Simulation summary

Task: estimate the DFT-HSE06 result for Pd on Zr's site in monoclinic ZrO2 in P21/c (charge -3, spin 1/2, about C1 symmetry, nucleus: O with 2 Zr at 1.95 to 2.06 Å and 1 Pd at 2.09 Å, 2.09 Å from the atom with the most spin).
Answer: principal ¹⁷O hyperfine value (smallest in size) -39.8 MHz, principal ¹⁷O hyperfine value (middle in size) -40.1 MHz, principal ¹⁷O hyperfine value (largest in size) -58.0 MHz and core-polarization part of the isotropic ¹⁷O hyperfine coupling 3.99 MHz

Task: estimate the DFT-HSE06 result for Sc_Hf–N_O in monoclinic hafnia in P2₁/c, monoclinic (charge +1, spin 1/2, on the O site with 3 Hf at a mean 2.08 Å, about C1 symmetry, nucleus: O with 3 Hf at 2.05 to 2.11 Å, 2.72 Å from the atom with the most spin).
Answer: principal ¹⁷O hyperfine value (smallest in size) -4.32 MHz, principal ¹⁷O hyperfine value (middle in size) -4.41 MHz, principal ¹⁷O hyperfine value (largest in size) -18.8 MHz and core-polarization part of the isotropic ¹⁷O hyperfine coupling 3.78 MHz

Q: What does DFT-HSE06 give for Zr_Al–Y_Al in α-aluminum oxide (charge 0, spin 1/2, about C3 symmetry, nucleus: O with 3 Al at 1.81 to 1.96 Å and 1 Y at 2.08 Å, 4.07 Å from the atom with the most spin, mean of 3 alike)?
A: The principal ¹⁷O hyperfine value (smallest in size) is -0.84 MHz, the principal ¹⁷O hyperfine value (middle in size) is -0.90 MHz, the principal ¹⁷O hyperfine value (largest in size) is -2.83 MHz and the core-polarization part of the isotropic ¹⁷O hyperfine coupling is 0.28 MHz.